Within r²SCAN+rVV10, adsorbed AsH3 on fluorinated bixbyite-phase Y2O3(111) with a bridging F density of 3.1 nm⁻² (intact molecule, surface coverage 0.52 nm^-2) is found to have a deformation energy of the substrate of 0.03 eV, a deformation energy of the adsorbate of 0.02 eV, an adsorbate-slab interaction energy, excluding deformation energies of -0.56 eV, a nonlocal correlation contribution to the adsorption energy (dispersion) of -0.15 eV, a zero-point vibrational energy difference upon adsorption of 0.05 eV and a highest adsorbate harmonic frequency of 2255 1/cm.